Simulation summary

V_O with added H near the a-SiO2/a-InGaZnO4 interface (model 2), 5.7 Å from interface 1 on the amorphous SiO2 side by r²SCAN (remark: one site in one model; the passivant doesn't stay bonded at the defect; binding against interstitial H probably comes from the glass's unlike sites, not an attraction; its depth differs with its charge; not checked against measurements) → H binding energy relative to interstitial H 5.0 Å into a-SiO2, positive if bound, E_F at midgap of a-InGaZnO4 0.69 eV